Calculated properties

formula  space group  method  remark  formation enthalpy [eV/atom]  observed
TlHgF<sub>3</sub>  Pm-3m  SevenNet-l3i5 (machine-learned potential)  -  -1.59  -
BeCd<sub>3</sub>S<sub>2</sub>Se<sub>2</sub>  R3m  DFT-PBEsol  -  -0.55  -
Ba<sub>2</sub>ZnAl  Imm2  hybrid DFT (HSE06)  -  -0.14  -
Ag8In3  C2/m  DFT (r2SCAN)  -  -0.05  -
Mg<sub>3</sub>Ru<sub>2</sub>In<sub>2</sub>  R-3m  MACE-MPA-0 (machine-learned potential)  -  -0.09  -
ScAl<sub>3</sub>P<sub>4</sub>S<sub>12</sub>Se<sub>4</sub>  P1  hybrid DFT (HSE06)  doubtful: it includes the strain energy of another functional's geometry  -0.66  -
NaLiLuSbS<sub>4</sub>  P2/m  hybrid DFT (HSE06)  -  -1.32  -
Co2BC3  Fmmm  DFT-PBEsol  -  0.28  -
In2Ga2SbTe3  Imm2  PET-OMat-S (machine-learned potential)  -  -0.17  -
ordered GeSe<sub>0.5</sub>Te<sub>0.5</sub>  P2<sub>1</sub>/m  rev-vdW-DF2  -  -0.15  -
Cd<sub>2</sub>Pb<sub>2</sub>SSe<sub>2</sub>Te  Amm2  optB86b-vdW  doubtful: it includes the strain energy of another functional's geometry  -0.39  -
BaSn  P63/mmc  DFT-PBEsol  -  -0.53  -
NaUSe<sub>4</sub>  R-3m  DFT-PBEsol  -  -0.69  -
Sc2InSbO6  R3  SevenNet-0 (machine-learned potential)  -  -2.44  -
Ag<sub>6</sub>Cu  R-3  PET-MAD-S 1.6 (machine-learned potential)  -  0.05  -
HfZr<sub>4</sub>C<sub>4</sub>As  I4/mmm  SevenNet-l3i5 (machine-learned potential)  -  -0.74  -
TaSe<sub>5</sub>  Cmcm  r2SCAN+D3(BJ)  -  -0.43  -
Bi<sub>2</sub>TeI  R-3m  revTPSS  doubtful: it includes the strain energy of another functional's geometry  -0.29  -
Ag<sub>2</sub>Bi<sub>2</sub>ZrO<sub>4</sub>Se<sub>2</sub>  I4/mmm  rev-vdW-DF2  -  -1.46  -
V<sub>3</sub>NiCo<sub>4</sub>Si<sub>4</sub>  Pm  PET-OMat-S (machine-learned potential)  -  -0.52  -
Ta7Ag6  R-3m  DFT (r2SCAN)  -  0.44  -
Hf<sub>3</sub>CdC  Cmcm  DFT-PBEsol  -  -0.48  -
TaRh<sub>2</sub>Al<sub>5</sub>  I4/mmm  TPSS  doubtful: it includes the strain energy of another functional's geometry  -0.65  -
KTlCdSnTe<sub>4</sub>  I222  DFT-PBEsol  -  -0.44  -
Zn<sub>2</sub>SnSiP<sub>4</sub>  I-4  hybrid DFT (HSE06)  -  -0.32  -
MgV2O6  P-31m  DFT-PBEsol  -  -2.44  MgV2O6 (C2/m): formation enthalpy = -526.19 kcal/mol (298 K)
Zn<sub>2</sub>CrO<sub>4</sub>  C2/c  N12  doubtful: it includes the strain energy of another functional's geometry  -1.48  -
MoSn3Se8  P-3m1  r2SCAN+rVV10  doubtful: it includes the strain energy of another functional's geometry  -0.38  -
CoAlNO  Pmc2<sub>1</sub>  DFT (LDA)  not the ground state; doubtful: it includes the strain energy of another functional's geometry  -1.35  -
BaBiPO<sub>6</sub>  P312  SevenNet-0 (machine-learned potential)  -  -1.77  -
trigonal Al6 Co1 Cu2 Ir1  P3m1  DFT (r2SCAN)  -  -0.52  -
Cs2TaBr4I2  I4/mmm  DFT (r2SCAN)  -  -1.52  -